According to DFT (PBEsol), a S-for-Cl substitution (S_Cl) in NaCl (sodium chloride) in Immm, orthorhombic (doped at 1 in 16, biaxially strained by +0.75% in the (110) plane) has a cell parameter a of 3.965 angstrom, a length of lattice vector b of 3.997 angstrom, a unit-cell edge length c of 5.653 angstrom, a ⟨d⟩ from the doped site to its 6 NNs of 2.855 angstrom and a lattice volume change on a per-atom basis of 0.997 %.

At the DFT (r2SCAN) level, CaPd12 in P6/mmm, hexagonal shows a cell parameter a of 5.229 angstrom and a unit-cell edge length c of 9.032 angstrom.

At the DFT (r2SCAN) level, AlB2As3 in I-4m2, tetragonal shows a cell parameter a of 3.558 angstrom and a unit-cell edge length c of 15.67 angstrom.

According to r2SCAN+rVV10, Cl substituting for Ge in GeAs2Te4 in R-3m (1 in 4) has a cell parameter a of 4.124 angstrom, a unit-cell edge length c of 38.98 angstrom, a ⟨d⟩ from the doped site to its 6 NNs of 3.061 angstrom and a lattice volume change on a per-atom basis of -1.483 %.

According to DFT (r2SCAN), IrCo7Si8 in R3, rhombohedral has a cell parameter a of 6.272 angstrom and a unit-cell edge length c of 15.38 angstrom.

According to DFT (r2SCAN), Zr substituting for Nb (3-fold site) in HfNb2WC3 in R3m (1 in 14) has a cell parameter a of 3.160 angstrom, a unit-cell edge length c of 30.48 angstrom, a ⟨d⟩ from the doped site to its 3 NNs of 2.257 angstrom and a lattice volume change on a per-atom basis of 0.665 %.

According to DFT (PBEsol), V4Fe5Ga in P4/mmm, tetragonal has a cell parameter a of 2.840 angstrom, a unit-cell edge length c of 14.14 angstrom, a theoretical density of 8.045 g/cm3, a mean distance to the closest neighbouring atom of 2.440 angstrom and a minimum interatomic distance of 2.402 angstrom.

According to r2SCAN+rVV10, NiBi2F8 in C2/m, monoclinic (remark: not the ground state) has a cell parameter a of 13.55 angstrom, a length of lattice vector b of 3.586 angstrom, a unit-cell edge length c of 5.786 angstrom, a theoretical density of 7.524 g/cm3, a mean distance to the closest neighbouring atom of 2.158 angstrom and a β (conventional cell) of 99.37 deg.